| Compound | Symmetry | Theory | Result |
|---|---|---|---|
| ZnY6Ge2S14 | P3, No. 143 | r²SCAN | nearest neighbours (Ge–S) 2.19 Å; nearest neighbours (Zn–S) 2.46 Å; nearest neighbours (Y–S) 2.70 Å |
| ZnBa2Ge3 | P63/mmc, No. 194 | r²SCAN | nearest neighbours (Zn–Ge) 2.52 Å; nearest neighbours (Ge–Ge) 2.67 Å; nearest neighbours (Ba–Ge) 3.31 Å |
| C20H24CuN2O4 | P-1, No. 2 | r2SCAN+rVV10 | nearest neighbours (H–C) 1.08 Å; nearest neighbours (C–O) 1.23 Å; nearest neighbours (N–C) 1.33 Å; nearest neighbours (C–C) 1.38 Å; nearest neighbours (N–Cu) 1.94 Å |
| Au3AgMg4 | R-3m, No. 166 | r²SCAN | nearest neighbours (Mg–Au) 2.80 Å; nearest neighbours (Mg–Ag) 2.85 Å |
| Rh6NiMo5 | Immm, No. 71 | r²SCAN | nearest neighbours (Mo–Rh) 2.67 Å; nearest neighbours (Ni–Rh) 2.68 Å; nearest neighbours (Mo–Mo) 2.70 Å |
| Ga3PtNb12 | Pmmm, No. 47 | r²SCAN | nearest neighbours (Nb–Nb) 2.48 Å; nearest neighbours (Nb–Ga) 2.86 Å; nearest neighbours (Nb–Pt) 2.86 Å |
| AlZn2AgSr | Imm2, No. 44 | r²SCAN | nearest neighbours (Zn–Zn) 2.56 Å; nearest neighbours (Zn–Al) 2.59 Å; nearest neighbours (Ag–Al) 2.64 Å; nearest neighbours (Sr–Zn) 3.36 Å |
| YFrTe4 | P4/nbm, No. 125 | r2SCAN+rVV10 | nearest neighbours (Te–Te) 2.80 Å; nearest neighbours (Y–Te) 3.20 Å; nearest neighbours (Fr–Te) 3.97 Å |
| Ni2TiSc2 | P4/mbm, No. 127 | r²SCAN | nearest neighbours (Ni–Ni) 2.33 Å; nearest neighbours (Ti–Ni) 2.45 Å; nearest neighbours (Sc–Ni) 2.73 Å |
| Ag4Mg5 | P63/mcm, No. 193 | r²SCAN | nearest neighbours (Mg–Ag) 2.75 Å; nearest neighbours (Mg–Mg) 2.88 Å |
| Sr2NiPtN | P4/mmm | r²SCAN | nearest neighbours (Ni–N) 1.77 Å; nearest neighbours (Sr–N) 2.66 Å; nearest neighbours (Sr–Pt) 3.19 Å |
| Ba3Mg2Au4 | C2/m | r²SCAN | nearest neighbours (Mg–Au) 2.74 Å; nearest neighbours (Ba–Au) 3.29 Å |
| Bi2Au2Ag | P4/mbm, No. 127 | r²SCAN | nearest neighbours (Ag–Au) 2.86 Å; nearest neighbours (Au–Bi) 2.94 Å |
| Y10Ge3As3 | P-62m, No. 189 | r²SCAN | nearest neighbours (Y–As) 2.88 Å; nearest neighbours (Y–Ge) 2.90 Å |
| Zr4Mo2Ga3C3 | C2/c | r²SCAN | nearest neighbours (Mo–C) 2.11 Å; nearest neighbours (Zr–C) 2.29 Å; nearest neighbours (Ga–Ga) 2.67 Å |
| Na2TlMoF6 | P21/c | r2SCAN+U | nearest neighbours (Mo–F) 2.04 Å; nearest neighbours (Na–F) 2.26 Å; nearest neighbours (Tl–F) 2.53 Å |